Calculated properties

a-InGaZnO4 (cooling rate 270 K/ps), In atom (neighbours O at 2.02, 2.07, 2.09, 2.25, 2.31 and 2.52 Å; nearest metal Ga at 3.00 Å; 4.8 Å from the defect) at an O vacancy holding one H (charge 0; as H on metal; the missing O was bonded to 1 In, 1 Ga and 2 Zn; nearest metals Ga at 1.9 Å, Zn at 2.4 Å, Zn at 2.5 Å, In at 2.9 Å and Ga at 3.4 Å) | LAK on r2SCAN geometries (remark: not checked against measurements; a learned potential made the glass; the isotropic part lacks core polarization; this form is never the stable one in HSE06) | isotropic ¹¹⁵In hyperfine coupling -28.6 MHz | principal ¹¹⁵In hyperfine value (smallest in size) -27.3 MHz | principal ¹¹⁵In hyperfine value (middle in size) -29.1 MHz | principal ¹¹⁵In hyperfine value (largest in size) -29.5 MHz
a-InGaO (In:Ga = 1:1), In atom (neighbours O at 2.09, 2.11, 2.16, 2.18 and 2.28 Å; H at 2.44 Å; nearest metal Ga at 3.14 Å; 2.11 Å from the defect) at an O vacancy holding two H (charge +1; as H2; the missing O was bonded to 1 In and 2 Ga; nearest metals Ga at 1.8 Å, In at 2.1 Å, Ga at 3.0 Å, Ga at 3.0 Å and Ga at 3.2 Å) | HSE06 on r2SCAN geometries (remark: not checked against measurements; a learned potential made the glass; it may ionize in a larger cell; this method's Ga and In couplings were 30 to 70% too small in two measured radicals; the isotropic part lacks core polarization; this form is never the stable one in HSE06) | isotropic ¹¹⁵In hyperfine coupling 1287 MHz | principal ¹¹⁵In hyperfine value (smallest in size) 1240 MHz | principal ¹¹⁵In hyperfine value (middle in size) 1245 MHz | principal ¹¹⁵In hyperfine value (largest in size) 1375 MHz
a-InGaO (In:Ga = 1:5), In atom (neighbours O at 2.13, 2.16, 2.20, 2.25 and 2.39 Å; nearest metal Ga at 3.00 Å; 2.0 Å from the defect) with the most spin in its sphere at an O vacancy (charge +1; the missing O was bonded to 1 In and 2 Ga; nearest metals In at 2.0 Å, Ga at 2.0 Å, Ga at 3.1 Å, Ga at 3.1 Å and Ga at 3.5 Å) | LAK on r2SCAN geometries (remark: not checked against measurements; a learned potential made the glass; the isotropic part lacks core polarization; this form is never the stable one in HSE06) | isotropic ¹¹⁵In hyperfine coupling 2885 MHz | principal ¹¹⁵In hyperfine value (smallest in size) 2822 MHz | principal ¹¹⁵In hyperfine value (middle in size) 2826 MHz | principal ¹¹⁵In hyperfine value (largest in size) 3008 MHz
amorphous In-Ga-Zn oxide (In:Ga:Zn = 3:2:1), In atom (neighbours O at 2.09, 2.09, 2.12, 2.20 and 2.47 Å; nearest metal Ga at 3.07 Å; 2.7 Å from the defect) at an O vacancy (charge +1; the missing O was bonded to 3 In and 1 Ga; nearest metals In at 1.6 Å, Ga at 2.0 Å, In at 2.5 Å, In at 2.7 Å and Zn at 3.3 Å) | LAK on r2SCAN geometries (remark: not checked against measurements; a learned potential made the glass; it may ionize in a larger cell; the isotropic part lacks core polarization; this form is never the stable one in HSE06) | isotropic ¹¹⁵In hyperfine coupling 198 MHz | principal ¹¹⁵In hyperfine value (smallest in size) 197 MHz | principal ¹¹⁵In hyperfine value (middle in size) 197 MHz | principal ¹¹⁵In hyperfine value (largest in size) 200 MHz